{"formula": "3C-silicon carbide", "sg": "F-43m", "case": "Ti at the C position (Ti_C), 1×10²⁰ cm⁻³ defects in the +2 charge state, Ti displaced on relaxation into an interstitial–vacancy-like pair, without phonon–carrier scattering", "xc": "HSE06 (partly with r2SCAN force constants) + T-matrix and Boltzmann transport", "remark": "the same calculation in r2SCAN missed its lab check on dopants that give free carriers; the defect's scattering is probably a little low; may not be converged in the phonon mesh; from a small supercell, whose images affect the defect strongly", "lattice thermal conductivity at 300 K (with only the defect's force-constant change) [W/(m K)]": 214}